Calculated properties

## Nb on Hf's site in a stack of monoclinic HfO2(010) between TiN(001) electrodes, 3.1 Å from the electrode's outer plane at interface 1, in the monoclinic HfO2, at a site bonded to 7 O, 9.4×10¹³ per cm²
HSE06 results
remark: one site in one model; includes another atom's leaving its site
number of Bader electrons that the electrode gains from the defect: -0.03
Bader charge of the Nb atom: 2.54 e